{"compound": "orthorhombic Cr-Ir compound CrIr5", "space_group": "Cmmm, #65", "system": "constrained to the CrCu5 lattice", "method": "HSEsol", "calculated bandgap energy [eV]": 0.00}
{"compound": "orthorhombic Sb4Se3", "space_group": "Pnma, #62", "method": "HSE06+D3(BJ)", "calculated bandgap energy [eV]": 1.24}
{"compound": "orthorhombic ordered AlP0.6As0.4", "space_group": "Imm2, #44", "method": "TPSSh", "calculated bandgap energy [eV]": 2.03}
{"compound": "orthorhombic Cu2ZnGeS2Te2", "space_group": "Fmm2, #42", "system": "under 4 GPa", "method": "r²SCAN", "calculated bandgap energy [eV]": 0.00}
{"compound": "tetragonal Ag-La-Sn compound AgLaSn", "space_group": "P4/nmm, #129", "method": "HSE", "calculated bandgap energy [eV]": 0.00}
{"compound": "tetragonal W-Cu compound W5Cu", "space_group": "P4/mmm, #123", "system": "constrained to the Nb5Cu lattice", "method": "HSE12s", "calculated bandgap energy [eV]": 0.00}
{"compound": "monoclinic Be2Hg2SeS3", "space_group": "Pm, #6", "method": "HISS", "calculated bandgap energy [eV]": 2.37}
{"compound": "tetragonal LaTaO4 (lanthanum tantalate)", "space_group": "I4_1/a, #88", "system": "(001)-plane biaxial strain: +3.6%, cell clamped out of plane", "method": "HSE", "calculated bandgap energy [eV]": 6.30}
{"compound": "tetragonal Mg-Ni-Pt-Pd compound Mg6NiPtPd4", "space_group": "I4/mmm, #139", "system": "ε_[001] = -1.6%, uniaxial", "method": "HSE", "calculated bandgap energy [eV]": 0.00}
{"compound": "rhombohedral In3AlPAs3", "space_group": "R3m, #160", "system": "ε_[1-100] = -3%, uniaxial", "method": "HSE", "calculated bandgap energy [eV]": 0.94}
{"compound": "PbSnSeTe", "space_group": "Amm2", "system": "-1% biaxial strain in the (010) plane", "method": "HSE12s", "calculated bandgap energy [eV]": 0.34}
{"compound": "tetragonal AgHg2AlTe4 (silver mercury aluminum telluride)", "space_group": "I-42m, #121", "system": "under 3 GPa", "method": "HSE", "calculated bandgap energy [eV]": 1.12}